First-principles data

| Crystal | Space group | Theory | Modulus of elasticity in shear [GPa] | E-modulus [GPa] |
|---|---|---|---|---|
| Ga2Cd3Si2As4S4 | P-4 | DFT (r2SCAN) | 27 | 68 |
| Sn2GeO6 | P42/mnm | DFT (r2SCAN) | 111 | 285 |